Calculated properties

Crystal & Space group & System & Theory & Remark & Result \\
\hline
tetragonal AlNaSe2 & I4/mcm & start: r²SCAN & GW (G0W0 from r2SCAN) & - & calculated band gap 4.00 eV \\
monoclinic AlLaCaSiN4 & P21 & - & HSE06 & - & calculated band gap 4.29 eV \\
orthorhombic AlScMg2O5 & Cmcm & - & r²SCAN & - & formation energy -3.29 eV per atom \\
CaCoPt5Sb & P4/mmm & (112) surface & r²SCAN & on (112), with the saddle 0.13 eV below the gas & dissociative adsorption barrier of gas-phase H2O (r2SCAN) 0.00 eV \\
monoclinic Ti2Th2AlRbO10 & P21/c & - & GGA-PBEsol & - & bulk modulus K 89 GPa \\
Sc4Se3SCl4 & P21/m & - & r²SCAN & - & high-frequency dielectric constant ε∞ (r2SCAN) 5.36 \\
orthorhombic Sn2Zn9Ni12Ge & Pmmm & - & r²SCAN & - & bulk modulus K 164 GPa \\
tetragonal Pd2IrTi2 & I4/mmm & - & r²SCAN & - & net magnetic moment μ 0.00 μ_B/atom \\